DFT results

When rhombohedral Sr8Ir4CoPt3 (R3m) is calculated with r²SCAN (remark: doubtful: it includes the strain energy of another functional's geometry), the formation energy referenced to the R3m phases of Sr2IrPt and Sr2IrCo is -16.98 meV per atom.